Computed values

1. Pd6Cu2Ag [P-6m2, No. 187]: r2SCAN meta-GGA Pd–Cu nearest-neighbor distance 2.61 Å, first-neighbor distance r(Pd–Pd) 2.64 Å, first-neighbor distance r(Ag–Ag) 2.73 Å
2. CuAg8 [Immm, No. 71]: r2SCAN meta-GGA CIE 1976 lightness 96, CIELAB a* -1, color parameter b* 11, C*ab 11